Simulation summary

MgTi5O10 (space group P21); r2SCAN+U; ΔE_f: -3.3 eV atom⁻¹
WN2 (space group Fd-3m); r2SCAN meta-GGA; crystallographic density D_x: 4.58 g cm⁻³; crystal binding energy relative to isolated atoms: 6.15 eV atom⁻¹; vs lab value: WN2 (phase not stated): density 7.7 g/cm³ (298 K)
Sr2Zn2SnN4 (space group R-3m); r2SCAN meta-GGA; shear modulus μ: 79 GPa; Young's modulus of elasticity: 197 GPa
Fe3Si4O12 (space group P-1); r2SCAN+U; ΔE_f: -2.5 eV atom⁻¹
alpha-As2Te3 (space group C2/m), (100) surface; r2SCAN+rVV10; surface energy per unit area: 0.2 J/m^2
Ba5PbNb2S10 (space group Fmm2); r2SCAN meta-GGA (remark: the magnetic order is undecided); magnetic moment: 0.0 μ_B/atom
Mg2NbN3 (space group P21/c); r2SCAN meta-GGA; cell volume per atom: 11 Å³/atom
Cu2TiO5 (space group C2); r2SCAN meta-GGA (remark: the magnetic order is undecided); largest atom-resolved magnetic moment: 0.52 μB; saturation magnetic polarisation J_s: 0.09 T; ferromagnetic stabilization energy relative to the lowest competing magnetic order: -4 meV per magnetic atom
trirutile-type Li2TiF6; r2SCAN meta-GGA; magnetic moment: 0.0 μ_B/atom
Ba3Bi2Se6 (space group C2/m), no spin; r2SCAN meta-GGA; ΔE_f: -1.4 eV atom⁻¹
Ga2GeSb (space group I-42d); r2SCAN meta-GGA; crystallographic density D_x: 5.37 g cm⁻³; signed distance to the hull of all other phases (positive above): 86 meV/atom; crystal binding energy relative to isolated atoms: 3.05 eV atom⁻¹; electronic density of states at the Fermi level N(E_F): 0.49 per eV per atom
GeBPO5 (space group P21/c); r2SCAN+rVV10; calculated E_g (direct): 4.15 eV
Cs2KMnH6 (space group I4/mmm); r2SCAN meta-GGA; cell volume per atom: 18 Å³/atom
Tl5PbSi3 (space group P21/m); r2SCAN meta-GGA; crystallographic density D_x: 8.97 g cm⁻³; signed distance to the hull of all other phases (positive above): 38 meV/atom; crystal binding energy relative to isolated atoms: 2.99 eV atom⁻¹
Na4CaTeI4 (space group I4/mmm); HSE06 hybrid DFT; calculated energy band gap: 3.3 eV
ThCu5Sb3 (space group P21/m); r2SCAN+rVV10; crystallographic density D_x: 8.90 g cm⁻³; signed distance to the hull of all other phases (positive above): 44 meV/atom; crystal binding energy relative to isolated atoms: 4.21 eV atom⁻¹; electronic density of states at the Fermi level N(E_F): 0.29 per eV per atom